DFT results

Crystal	Symmetry	Case	Method	Result
monoclinic Cd₂ZnTe₃	Pm, no. 6	-	PET-OMAD-S (machine-learned potential)	K0 42 GPa
SnSiO4	Pmn21	(100) surface, 7.4 Å film	HSE06@PBE	CBM depth below vacuum 5.61 eV